Calculated properties

[the study of doping limits (r2SCAN, against HSE06's band edges)] MnAlSi (I4mm): n-type pinning energy below the CBM = 0.693 eV, p-type pinning level E_pin − E_VBM = 0.71 eV
[the study of doping limits (r2SCAN+rVV10, against HSE06's band edges)] Ga2Te5 (C2/m): n-type pinning energy below the CBM = -0.10 eV, p-type pinning level E_pin − E_VBM = -0.26 eV
[the study of doping limits (r2SCAN, against HSE06's band edges)] MgSb2O4 (P42/mbc): n-type pinning energy below the CBM = 0.02 eV, p-type pinning level E_pin − E_VBM = 0.97 eV
[the study of doping limits (r2SCAN+rVV10, against HSE06's band edges)] Ga2SiTe (I-42d): n-type pinning energy below the CBM = 0.48 eV, p-type pinning level E_pin − E_VBM = 0.05 eV
[the study of doping limits (r2SCAN, against HSE06's band edges)] In5As3S3 (Pmm2): n-type pinning energy below the CBM = -0.43 eV, p-type pinning level E_pin − E_VBM = 0.48 eV
[the study of doping limits (r2SCAN, against HSE06's band edges)] magnesium orthovanadate (Mg3V2O8) (Cmce): n-type pinning energy below the CBM = 0.411 eV, p-type pinning level E_pin − E_VBM = 1.48 eV
[the study of doping limits (r2SCAN+rVV10, against HSE06's band edges)] Ag2ZnGeTe3S (Cm): n-type pinning energy below the CBM = 0.27 eV, p-type pinning level E_pin − E_VBM = -0.46 eV
[the study of doping limits (r2SCAN, against HSE06's band edges)] In2GeS (I-42d): n-type pinning energy below the CBM = -0.70 eV, p-type pinning level E_pin − E_VBM = 0.42 eV
[the study of doping limits (r2SCAN+rVV10, against HSE06's band edges)] Mg2HgTe3 (Cc): n-type pinning energy below the CBM = 0.30 eV, p-type pinning level E_pin − E_VBM = 0.24 eV
[the study of doping limits (r2SCAN, against HSE06's band edges)] cadmium germanium nitride (CdGeN2) (Pna2_1): n-type pinning energy below the CBM = -1.15 eV, p-type pinning level E_pin − E_VBM = 1.43 eV, doping limit (lesser of n-type and p-type) = -1.15 eV
[the study of doping limits (r2SCAN+rVV10, against HSE06's band edges)] alpha-trigermanium tetranitride: n-type pinning energy below the CBM = -0.20 eV, p-type pinning level E_pin − E_VBM = 0.90 eV, max(n-type doping limit below CBM, p-type doping limit above VBM) = 0.90 eV
[the study of doping limits (r2SCAN, against HSE06's band edges)] La3SbO3 (C2/m): n-type pinning energy below the CBM = 0.50 eV, p-type pinning level E_pin − E_VBM = -0.34 eV
[the study of doping limits (r2SCAN+rVV10, against HSE06's band edges)] cadmium indium selenide (CdIn2Se4) (P-42m): n-type pinning energy below the CBM = -0.35 eV, p-type pinning level E_pin − E_VBM = 0.95 eV
[the study of doping limits (r2SCAN+rVV10, against HSE06's band edges)] Ag2InGaTe4 (I-4): n-type pinning energy below the CBM = 0.40 eV, p-type pinning level E_pin − E_VBM = -0.14 eV, doping limit (lesser of n-type and p-type) = -0.14 eV
[the study of doping limits (r2SCAN+rVV10, against HSE06's band edges)] Bi4GeTe7 (P-3m1): n-type pinning energy below the CBM = 0.53 eV, p-type pinning level E_pin − E_VBM = 0.38 eV
[the study of doping limits (r2SCAN, against HSE06's band edges)] chalcopyrite magnesium silicon arsenide: n-type pinning energy below the CBM = 0.073 eV, p-type pinning level E_pin − E_VBM = 0.02 eV